crystal & symmetry & case & functional & result \\
\hline
In2 Ir1 Zr1 & Cmcm, #63 & - & r²SCAN & N(E$_{F}$) 0.22 per eV per atom \\
Hf1 Mn1 Ti1 & Amm2, #38 & - & r²SCAN & enthalpy of formation -0.07 eV/atom \\
K & Cmcm & - & r²SCAN & ε$_{2}$^inter(0.5 eV) 0.00; ε$_{2}$^inter(0.75 eV) 0.00; ε$_{2}$^inter(1 eV) 0.01; ε$_{2}$^inter(1.25 eV) 0.02; ε$_{2}$^inter(1.5 eV) 0.03; ε$_{2}$^inter(2 eV) 0.04 \\
Mg1 Nb2 Ru3 & P4/mmm, #123 & - & r²SCAN & Bader volume averaged over Mg sites 5.4 Å³; Bader volume averaged over Nb sites 12.8 Å³; Bader volume averaged over Ru sites 21.0 Å³ \\
C7H10F6O4 & C2/c & - & r2SCAN+rVV10 & electron density-of-states effective mass 1.7 m₀; effective DOS N$_{c}$ (T = 300 K) 5.8e+19 cm⁻³; energy separation to the next conduction band 0.58 eV; m$_{h}$* 8.7 m₀; DOS effective mass m*$_{DOS}$ (holes) 10 m₀; effective density of states at the valence band edge at 300 K 8.5e+20 cm⁻³ \\
Bi1 Ge2 Pd9 & P4/mmm, #123 & - & r²SCAN & ε$_{2}$^inter(0.5 eV) 32; ε$_{2}$^inter(0.75 eV) 30; ε$_{2}$^inter(1 eV) 30; ε$_{2}$^inter(1.25 eV) 38; ε$_{2}$^inter(1.5 eV) 47; ε$_{2}$^inter(2 eV) 38 \\
YPoBr & Pmmn & - & r2SCAN+rVV10 & in-plane electron mass 0.63 m₀; electron density-of-states effective mass 1.4 m₀; effective DOS N$_{c}$ (T = 300 K) 4.3e+19 cm⁻³; energy separation to the next conduction band 0.00 eV; m$_{h}$* 0.42 m₀; in-plane hole mass 0.28 m₀ \\
Ba1 La1 Mn1 Nb1 O6 & P1, #1 & - & r2SCAN+U & average spin moment m$_{s}$ per Mn site including the moments it induces 5 μB \\
Bi2 Hf4 V1 & I4/mcm, #140 & - & r²SCAN & Hf 5d PDOS per atom integrated over occupied states 3.0; occupied Hf 5d band center relative to the Fermi level -1.63 eV; V 3d PDOS per atom integrated over occupied states 3.9; occupied V 3d band center relative to the Fermi level -1.32 eV; Bi 6s PDOS per atom integrated over occupied states 1.7; occupied Bi 6s band center relative to the Fermi level -10.98 eV \\
Ba1 O3 Pd1 Sr1 & C2/m, #12 & - & r²SCAN & principal component of the electric field gradient at the barium site -6.69 ×10²¹ V/m²; EFG asymmetry (Ba) 0.44; Ba quadrupolar coupling constant C$_{Q}$ (absolute value) 38.2 MHz; frequency of the uppermost Ba NQR line 19.7 MHz; principal component of the electric field gradient at the strontium site -1.78 ×10²¹ V/m²; EFG asymmetry (Sr) 0.99 \\
P2 Pa1 S6 & P4$_{2}$/m, #84 & - & r2SCAN+rVV10 & computed E$_{g}$ (direct) 0.60 eV; computed band gap in the presence of spin-orbit coupling 0.43 eV \\
Nd3 Pt4 & R-3, #148 & - & r²SCAN & maximum ρλ over the transport axes 34.3 ×10⁻¹⁶ Ω m² \\
Ba1 Mg2 O8 P2 & P-3, #147 & - & r²SCAN & electron density-of-states effective mass 0.54 m₀; effective DOS N$_{c}$ (T = 300 K) 9.8e+18 cm⁻³; energy separation to the next conduction band 1.76 eV; m$_{h}$* 13 m₀; DOS effective mass m*$_{DOS}$ (holes) 26 m₀; effective density of states at the valence band edge at 300 K 3.2e+21 cm⁻³ \\
C$_{11}$H$_{8}$BrHgI$_{2}$N$_{3}$O & C2/m, #12 & - & r2SCAN+rVV10 & closest N–H contact distance 1.02 angstrom; closest C–H contact distance 1.08 angstrom; closest C–O contact distance 1.22 angstrom; closest C–N contact distance 1.32 angstrom; shortest C–C distance 1.38 angstrom; closest C–Br contact distance 1.90 angstrom \\
Ca2 Cr1 Mn1 O6 & P-1, #2 & - & r2SCAN+U & valence band edge splitting ΔE$_{v}$ between spin channels 0.75 eV; E$_{CBM}$(opposite spin) − E$_{CBM}$ 0.63 eV \\
Bi1 Ca1 F2 Sr1 & I4mm, #107 & - & r²SCAN & average partial charge on strontium by Bader partitioning 1.55 e; average partial charge on calcium by Bader partitioning 1.57 e; average partial charge on bismuth by Bader partitioning -1.38 e; average partial charge on fluorine by Bader partitioning -0.87 e \\
Ba1 Co2 Gd1 O5 & P4/mmm, #123 & 155Gd Mössbauer spectrum & r²SCAN & Gd isomer shift relative to the SmPd$_{3}$ source 0.55 mm/s; Gd Mössbauer quadrupole coupling constant e²qQ -1.73 mm/s; principal component of the electric field gradient at the gadolinium site -3.93 ×10²¹ V/m²; EFG asymmetry (Gd) 0.03 \\
Al1 Ga1 Sc1 Y1 & F-43m, #216 & - & r²SCAN & perceptual lightness L* 81; a* coordinate in CIELAB color space -1; color parameter b* 1; metric chroma C*$_{ab}$ 1 \\
Cu3 Pt1 Sr4 & Pmm2, #25 & - & r²SCAN & ε$_{2}$^inter(3 eV) 5.8; ε$_{2}$^inter(5 eV) 2.9 \\
Mo3 Ni1 Ti4 & Pmmm, #47 & - & r²SCAN & enthalpy of formation -0.14 eV/atom \\
Ca2Zn15Al2 & R-3m & - & r²SCAN & plasma energy 4.53 eV; root-mean-square Fermi velocity 7.62 ×10⁵ m/s; λ × ρ$_{0}$ 19.4 ×10⁻¹⁶ Ω m²; smallest intraband plasma frequency 4.53 eV; Drude plasma energy (maximum over directions) 4.54 eV; ρλ along the most favorable axis 18.6 ×10⁻¹⁶ Ω m² \\
Pd5 Y3 & Cmcm, #63 & - & r²SCAN & volume per atom 19.6 Å3/atom \\
Na2CeBiS4 & P2/m & - & r²SCAN & hole effective mass along the b axis 19 m₀ \\
Se2 Sr1 & C2/c, #15 & - & r2SCAN + SOC & energy separation of the spin-split valence bands 0.00 meV; valence-band spin-splitting coefficient α 0.00 eV Å; spin-orbit-induced spin splitting in the conduction band 0.00 meV; conduction band spin splitting parameter α$_{c}$ 0.00 eV Å \\
double perovskite Cs$_{2}$BiCuCl$_{6}$ & - & - & r2SCAN shifted to the HSE06 gap + SOC & direct contribution to the absorption coefficient at 589 nm 0.00 per μm; ideal solar cell efficiency for a 0.5 μm thick absorber with direct absorption only 9.9 % \\
As1 Bi2 N1 Sr6 & P2$_{1}$/c, #14 & - & r2SCAN+rVV10 shifted to the HSE06 gap & RI at 589 nm (vibration direction 47° from a) 3.60; refractive index along the b axis at 589 nm 3.65; n at 589 nm along the indicatrix axis 12° from the crystallographic c axis 3.72 \\
Pt2 Sb3 Sn1 & Pm, #6 & - & r²SCAN & Bader volume averaged over Pt sites 23.6 Å³; Bader volume averaged over Sn sites 22.0 Å³; Bader volume averaged over Sb sites 24.2 Å³ \\
Ca3Pt2Sn7 & Cmmm & - & r²SCAN & absorption cross section per unit volume of a small sphere in water from 400 to 700 nm 17 μm²/μm³; absorption cross section per unit volume of a small sphere in water from 700 to 1350 nm 5.3 μm²/μm³ \\
Sc3Mg & Immm & - & r²SCAN & N(E$_{F}$) 0.94 per eV per atom \\
O6 Sb1 Sn1 Tl1 & P4$_{2}$nm, #102 & - & r2SCAN shifted to the HSE06 gap & computed onset energy in excess of the band gap E$_{g}$ 0.82 eV; photon energy hν at the 10 per micron onset of direct absorption 3.73 eV; direct contribution to the absorption coefficient at 589 nm 0.038 per μm; ideal solar cell efficiency for a 0.5 μm thick absorber with direct absorption only 8.3 % \\
Cs3 F9 Hg2 K1 & P-3m1, #164 & - & r²SCAN & average spin moment m$_{s}$ per Hg site including the moments it induces 0.35 μB \\
La5 Ru1 Sn2 & Pbam, #55 & - & r²SCAN & K$_{0}$ 49 GPa \\